4H-SiC (space group P63mc), P on Si's site next to interstitial H, 4H polytype, charge +1, spin 1/2, on the hexagonal site of Si, about C3v symmetry, nucleus: C with 1 P at 1.77 Å and 3 Si at 1.92 to 1.93 Å, 1.77 Å from the atom with the most spin, mean of 3 alike; HSE06 hybrid DFT (remark: this charge is never the stable one); ¹³C Fermi contact term a: 14.5 MHz; dipolar ¹³C hyperfine coupling constant T (A∥ = a_iso + 2T): 4.96 MHz; Voronoi atomic spin population ρ: 0.044 electrons; atomic s spin population ρs (PAW sphere): 0.002 electrons; p-orbital spin population in the atom's PAW sphere: 0.015 electrons